Compound; Symmetry; Theory; Electronic dielectric constant
BaHo2ZnO5; #62; revPBE; 4.50
BaSm2ZnO5; #62; PBE+D3; 4.67